With PET-MAD-S 1.6 (machine-learned potential), we obtain for Ge7SeTe6 (space group R3, No. 146) ((0001) plane strained biaxially by -3.6%) an E_strained − E_unstrained of 14.28 meV atom⁻¹ and a half-trace of the in-plane stress tensor (compression negative) of -2.156 GPa.
Calculations on rocksalt titanium(III) nitride ((111) plane strained biaxially by +2.4%) with PET-MAD-S 1.6 (machine-learned potential) yield an E_strained − E_unstrained of 14.45 meV atom⁻¹ and a half-trace of the in-plane stress tensor (compression negative) of 9.987 GPa.
Calculations on GaAlN2 (space group P3m1) (+1.6% biaxial strain in the (0001) plane) with r²SCAN yield an E_strained − E_unstrained of 7.732 meV atom⁻¹ and a half-trace of the in-plane stress tensor (compression negative) of 7.139 GPa.
With PBEsol, we obtain for SiO2 (silicon(IV) oxide) (space group Ima2, No. 46) (uniaxial strain ∥ [100]: +1.5%, transverse dimensions constant) an E_strained − E_unstrained of 0.421 meV atom⁻¹ and a uniaxial stress (tension positive) of 0.861 GPa.
Calculations on V2Nb3CN4 (space group Amm2, No. 38) ((010) plane strained biaxially by +1.5%) with PET-MAD-S 1.6 (machine-learned potential) yield an E_strained − E_unstrained of 9.351 meV atom⁻¹ and a half-trace of the in-plane stress tensor (compression negative) of 9.630 GPa.
Calculations on copper indium gold sulfide (Cu6InAuS4) (space group R-3, No. 148) ((10-10) plane strained biaxially by -0.5%) with PET-OMAD-S (machine-learned potential) (remark: doubtful: the cells may differ in a second way, such as a distortion that only some of them made, so their differences needn't come from the stated change) yield an E_strained − E_unstrained of -0.419 meV atom⁻¹ and a half-trace of the in-plane stress tensor (compression negative) of -0.046 GPa.
With PET-OMat-S (machine-learned potential), we obtain for GeSnC2 (space group R3m) (+0.8% uniaxial strain along [0001]) an E_strained − E_unstrained of 0.800 meV atom⁻¹ and a uniaxial stress (tension positive) of 2.182 GPa.
With PET-OMat-S+D3(BJ) (machine-learned potential), we obtain for pyrargyrite (silver orthothioantimonite) ((0001) plane strained biaxially by +2.4%) an E_strained − E_unstrained of 1.330 meV atom⁻¹ and a half-trace of the in-plane stress tensor (compression negative) of 0.450 GPa.
With MACE-MPA-0 (machine-learned potential), we obtain for ordered Ta0.25Nb0.75As0.25P0.75 (space group Pmm2, No. 25) (-0.75% axial strain in the [100] direction) an E_strained − E_unstrained of 0.775 meV atom⁻¹ and a uniaxial stress (tension positive) of -2.080 GPa.
Calculations on ordered Zn0.5Cd0.5S0.5Se0.5 (space group Pm, No. 6) (-2% axial strain in the [010] direction) with Stillinger-Weber (force field) yield an E_strained − E_unstrained of 2.751 meV atom⁻¹ and a uniaxial stress (tension positive) of -1.818 GPa.
With MACE-MPA-0 (machine-learned potential), we obtain for strontium hafnium ruthenium oxide (Sr2HfRuO6) (space group I4/m, No. 87) ((100) plane strained biaxially by -1%) an E_strained − E_unstrained of 2.215 meV atom⁻¹ and a half-trace of the in-plane stress tensor (compression negative) of -2.700 GPa.
Calculations on KYS2 (space group R-3m) (+3% biaxial strain in the (0001) plane, other dimensions held) with PBE yield an E_strained − E_unstrained of 15.95 meV atom⁻¹ and a half-trace of the in-plane stress tensor (compression negative) of 3.067 GPa.
With WC, we obtain for rhombohedral BaTiO3 (space group R3m) (-1.5% biaxial strain in the (0001) plane) an E_strained − E_unstrained of 6.235 meV atom⁻¹ and a half-trace of the in-plane stress tensor (compression negative) of -5.364 GPa.
With GFN1-xTB (tight binding), we obtain for ordered Sn0.25Si0.75 (space group R3m, No. 160) (+1.5% axial strain in the [11-20] direction) an E_strained − E_unstrained of 1.452 meV atom⁻¹ and a uniaxial stress (tension positive) of 1.300 GPa.
With PET-OMAD-S+D3(BJ) (machine-learned potential), we obtain for AlB5N6 (space group P-62m) (+4.5% biaxial strain in the (0001) plane) an E_strained − E_unstrained of 105.2 meV atom⁻¹ and a half-trace of the in-plane stress tensor (compression negative) of 36.69 GPa.
Calculations on kieserite-type MgH2SeO5 (-1.5% axial strain in the [010] direction) with PET-OMat-S (machine-learned potential) yield an E_strained − E_unstrained of 0.441 meV atom⁻¹ and a uniaxial stress (tension positive) of -0.854 GPa.
With PBE, we obtain for zincblende aluminium arsenide (uniaxial strain ∥ [001]: +4.5%, transverse dimensions constant) an E_strained − E_unstrained of 14.97 meV atom⁻¹ and a uniaxial stress (tension positive) of 4.487 GPa.
With BLYP, we obtain for ordered ZrGe0.5Si0.5S (space group P-4m2, No. 115) ((001) plane strained biaxially by +1.6%) an E_strained − E_unstrained of 6.197 meV atom⁻¹ and a half-trace of the in-plane stress tensor (compression negative) of 3.346 GPa.
With r²SCAN, we obtain for BaCdSb2 (space group I4/mmm) (-3% biaxial strain in the (001) plane) an E_strained − E_unstrained of 17.90 meV atom⁻¹ and a half-trace of the in-plane stress tensor (compression negative) of -3.017 GPa.
With PBEsol, we obtain for ilmenite zinc tin trioxide ((0001) plane strained biaxially by +1.5%) an E_strained − E_unstrained of 5.310 meV atom⁻¹ and a half-trace of the in-plane stress tensor (compression negative) of 5.089 GPa.
With MACE-MPA-0+D3(BJ) (machine-learned potential), we obtain for ordered YSc0.5In0.5N2 (space group P2/m, No. 10) ((010) plane strained biaxially by -0.5%) an E_strained − E_unstrained of 0.785 meV atom⁻¹ and a half-trace of the in-plane stress tensor (compression negative) of -1.933 GPa.
With PET-OMat-S (machine-learned potential), we obtain for La5Si5I3 (space group C2/m, No. 12) ((001) plane strained biaxially by -2%) an E_strained − E_unstrained of 5.486 meV atom⁻¹ and a half-trace of the in-plane stress tensor (compression negative) of -1.526 GPa.
With PET-OMat-S (machine-learned potential), we obtain for HfTi2CN2 (space group P3m1, No. 156) (biaxially strained by +2.4% in the (0001) plane, cell otherwise fixed) an E_strained − E_unstrained of 21.87 meV atom⁻¹ and a half-trace of the in-plane stress tensor (compression negative) of 13.14 GPa.
Calculations on ordered Sn0.5Ge0.5O2 (space group Cmmm, No. 65) (+1.5% axial strain in the [001] direction) with PBEsol yield an E_strained − E_unstrained of 2.382 meV atom⁻¹ and a uniaxial stress (tension positive) of 4.819 GPa.
Calculations on A-type lanthanum sesquioxide (uniaxial strain ∥ [1-100]: +1.5%, transverse dimensions constant) with MACE-MPA-0 (machine-learned potential) yield an E_strained − E_unstrained of 2.053 meV atom⁻¹ and a uniaxial stress (tension positive) of 2.611 GPa.
Calculations on TaNbO5 (space group Pm) (-1.5% uniaxial strain along [100]) with MACE-MPA-0 (machine-learned potential) (remark: doubtful) yield an E_strained − E_unstrained of 1.801 meV atom⁻¹ and a uniaxial stress (tension positive) of -2.667 GPa.
Calculations on PtNiGeSi (space group P21) (+3% biaxial strain in the (100) plane) with PBE (remark: doubtful: it includes the strain energy of another functional's geometry) yield an E_strained − E_unstrained of -0.958 meV atom⁻¹.
With LAK, we obtain for B2 NiBe ((001) plane strained biaxially by -1.6%) (remark: doubtful) an E_strained − E_unstrained of 1.968 meV atom⁻¹.
Calculations on intermetallic MnZn3 (space group P4/mmm, No. 123) ((001) plane strained biaxially by -0.8%) with PET-OMat-S (machine-learned potential) (remark: doubtful) yield an E_strained − E_unstrained of 1.019 meV atom⁻¹ and a half-trace of the in-plane stress tensor (compression negative) of -1.593 GPa.
Calculations on tungsten molybdenum oxide (W2MoO9) (space group Cmmm, No. 65) ((001) plane strained biaxially by -2%) with PBEsol yield an E_strained − E_unstrained of 18.66 meV atom⁻¹ and a half-trace of the in-plane stress tensor (compression negative) of -9.922 GPa.
With PET-OMat-S (machine-learned potential), we obtain for FeB-type TiSi (space group Pnma) (+2% uniaxial strain along [010]) an E_strained − E_unstrained of 3.742 meV atom⁻¹ and a uniaxial stress (tension positive) of 3.893 GPa.
Calculations on a sheet of C (+1% uniaxial strain in its plane, at right angles to a shortest lattice vector) with PBEsol (remark: doubtful: the k-mesh, or the interpolation on it, may be too coarse) yield an E_strained − E_unstrained of 2.212 meV atom⁻¹ and a σ2D (uniaxial, tensile positive) of 3.090 N/m.